Calculated properties

InAl2N3 in Cm was studied in PET-OMat-S (machine-learned potential), where its formation energy equals -0.87 eV atom⁻¹.
An ultrathin sheet of WMo₂S₃Se₃ was studied in r2SCAN meta-GGA (remark: doubtful: it includes the strain energy of another functional's geometry), where its formation energy equals -0.80 eV atom⁻¹.
TiGeO₄ in Cmmm was studied in DFT (PBEsol), where its formation energy equals -2.44 eV atom⁻¹.
Within r²SCAN+rVV10, the tantalum tungsten molybdenum sulfide TaWMoS₆ in Cm is found to have a formation energy of -1.11 eV atom⁻¹.
GaAlSe3 in R3c was studied in DFT (PBE), where its formation energy equals -0.59 eV atom⁻¹.
the rubidium platinum iodide Rb₂PtI₆ in Fm3̄m was studied in SevenNet-0+D3(BJ) (machine-learned potential), where its formation energy equals -1.12 eV atom⁻¹.
rock-salt MgO was studied in DFT (PBE), where its formation energy equals -2.54 eV atom⁻¹. As measured, it has a formation enthalpy of -602 kJ/mol (298 K).
the titanium palladium silicide TiPdSi₂ in Pmn2₁ was studied in vdW-DF (remark: doubtful: it includes the strain energy of another functional's geometry), where its formation energy equals -0.32 eV atom⁻¹.
Within DFT (PBEsol), Mg₆TeSeO₁₂ in R3̄ is found to have a formation energy of -2.09 eV atom⁻¹.
WAsBr in P6₃mc was studied in r²SCAN+D3(BJ), where its formation energy equals -0.10 eV atom⁻¹.
Within PET-OMAD-S (machine-learned potential), AlSc₂GaIn₂N₆ in Cm is found to have a formation energy of -0.92 eV atom⁻¹.
Al4P2S3 in P-6m2 was studied in DFT (PBE), where its formation energy equals -0.48 eV atom⁻¹.
Within PBE+D3(BJ), BiSbSeTe₂ in P2/m is found to have a formation energy of -0.24 eV atom⁻¹.
NbRuAl2 in I-4m2 was studied in DFT (PBEsol), where its formation energy equals -0.35 eV atom⁻¹.
Within PET-OMat-S (machine-learned potential), the indium gallium selenide InGaSe₂ in P4/nbm is found to have a formation energy of -0.43 eV atom⁻¹.
Within DFT (PBE), monoclinic LiYO2 in P21/c (remark: doubtful: it includes the strain energy of another functional's geometry) is found to have a formation energy of -2.95 eV atom⁻¹.